{"formula": "gaseous SiFCl2I", "case": "name: dichlorofluoroiodosilane", "xc": "B2GP-PLYP-D3(BJ)//ωB97X-D3(BJ)", "ionization energy without geometry relaxation [eV]": 10.28, "adiabatic ionization potential [eV]": 9.87}
{"formula": "gaseous C2F5Br", "case": "name: bromopentafluoroethane", "xc": "r²SCAN-D4//ωB97X-D3(BJ)", "remark": "this method's mean absolute error is over its lab check's limit; an electronic state is unsure", "ionization energy without geometry relaxation [eV]": 11.53}
{"formula": "gaseous AsO2H", "case": "name: hydridodioxoarsenic", "xc": "B2GP-PLYP-D3(BJ)//ωB97X-D3(BJ)", "remark": "not checked against measurements", "ionization energy without geometry relaxation [eV]": 11.92, "adiabatic ionization potential [eV]": 11.45, "vertical electron affinity EA_v [eV]": 0.58, "adiabatic electron affinity (AEA) [eV]": 1.99, "E(neutral) − E(anion) at the anion's equilibrium geometry [eV]": 3.41}
{"formula": "gaseous GaMe2(SiCl3)", "case": "name: dimethyl(trichlorosilyl)gallium", "xc": "r²SCAN-D4//ωB97X-D3(BJ)", "remark": "not checked against measurements", "ionization energy without geometry relaxation [eV]": 8.97, "adiabatic ionization potential [eV]": 8.22, "vertical electron affinity EA_v [eV]": 0.61, "adiabatic electron affinity (AEA) [eV]": 1.19, "E(neutral) − E(anion) at the anion's equilibrium geometry [eV]": 2.00}